Computed values

| crystal | space group | functional | film's extinction coefficient k at 365 nm | film's refractive index n at 365 nm |
|---|---|---|---|---|
| ordered LiGa0.5Al0.5Si | #115 | r²SCAN with the gap of HSE06, with independent particles | 3.19 | 5.14 |
| ordered ScInTe1.5Se0.5 | #166 | r²SCAN, with independent particles | 2.53 | 3.47 |
| ordered BaSb1.5As0.5 | #6 | r²SCAN, with independent particles | 2.27 | 2.94 |
| MgHf2Co2CuSb3 | P3m1 | r²SCAN with the gap of HSE06, with independent particles | 2.61 | 3.82 |
| RbSrFe4P4 | #123 | r²SCAN, with independent particles | 1.70 | 1.91 |
| NiPd3O6 | #55 | r²SCAN+U with the gap of HSE06, with independent particles | 2.02 | 3.35 |
| HfZrRuPtSnTe | Pmm2 | r²SCAN with the gap of HSE06, with independent particles | 2.79 | 4.10 |
| Ca4Pb3Ti3Ta5O24F3 | #1 | r²SCAN with the gap of HSE06, with independent particles | 0.00 | 2.39 |
| Hf2TiRhIr2BiSb2 | #119 | r²SCAN with the gap of HSE06, with independent particles | 2.61 | 3.99 |
| Sc5InSn3Se12 | #156 | r²SCAN+rVV10 with the gap of HSE06, with independent particles | 2.42 | 3.91 |
| Ga8As7N | #216 | r²SCAN, with independent particles | 1.28 | 3.91 |
| ordered Na0.125Li0.875Mg0.5Cd0.5Bi | #119 | r²SCAN+rVV10 with the gap of HSE06, with independent particles | 2.37 | 3.98 |